Computed values

## Mo diffusion along the (20-21)[1-210] symmetric tilt grain boundary in hcp Ru
PBEsol results
remark: the same calculation in r2SCAN missed its lab check
Mo_Ru–V_Ru pair migration barrier along [1-210]: 1.46 eV
Mo_Ru–V_Ru pair migration barrier along [10-1-4]: 2.83 eV

## molybdenum diffusion along the CSL heterointerface of Ru(0001) and Ti-terminated TiN(111), 16:13 heterointerface supercell, azimuthal angle 13.9°, misfit strain of 0.3% and 0.3% accommodated in TiN
PBEsol results
remark: the same calculation in r2SCAN missed its lab check; an idealized interface
Mo_Ru–V_Ru pair migration barrier along [2-1-10]: 2.69 eV
Mo_Ru–V_Ru pair migration barrier along [01-10]: 2.69 eV